First-principles data

compound; symmetry; case; method; remark; ionization potential [eV]
pyrite-type MgTe2; Pa-3; (110) surface, 12.4 Å film; revTPSS; -; 4.90
CaTlTeI; R3m; atomically thin sheet, 2 layers; LDA; doubtful; 5.97
(11-20)-oriented ordered Cd0.8Zn0.2S0.8Se0.2 surface; R3m; 8.2 Å film; LDA; -; 6.03
(11-20)-oriented Ca3SeC3 surface; P-6m2; 8.1 Å film; r2SCAN+D3(BJ)-ATM; -; 3.20
(100)-oriented In2GaAs2Sb surface; I-4m2; 10.7 Å film; HSE06; -; 4.92
Sn2PtS4Se2; -; atomically thin sheet; PBEsol; doubtful; 5.94
(010)-oriented ordered PbS0.2Te0.8 surface; C2/m; 9.0 Å film; r2SCAN; -; 4.79
(001)-oriented ZnMoO4 surface; P2/c; 9.7 Å film; LDA; -; 8.09
(001)-oriented SrHN surface; Cmcm; 13.6 Å film; HISS; -; 3.55
(110)-oriented Ca2Nb2O7 surface; C2/m; 16.4 Å film; vdW-DF3-opt1; -; 6.80
Cd2HgTe3; -; (010) surface slab, about 14 Å thick ({110} on the underlying cubic axes); HSE06; -; 5.48
FrNa2Bi; -; (010) surface slab, about 8 Å thick (on the ordered crystal's own axes); HSE06; doubtful: this k-mesh is coarse for a metal; 2.92
RhTeBr; P3m1; atomically thin sheet, 3 layers; HSE06+D3(BJ); doubtful; 4.64
(11-20)-oriented MgLa2HfO6 surface; R-3; 5.7 Å film; r2SCAN; -; 5.74
Zr2TiS3Se3; Cm; atomically thin sheet, 1 layer; r2SCAN+rVV10+SOC; -; 5.91
SbTeCl; P3m1; atomically thin sheet, 2 layers; rVV10; doubtful; 6.97